crystal  method  b(¹³C) at C1 [MHz]
NV defect (q = −1) in 3C-SiC with Sn in three back positions and strain components of +0.1%, +0.1% and −1%  r²SCAN hyperfine tensor  23.0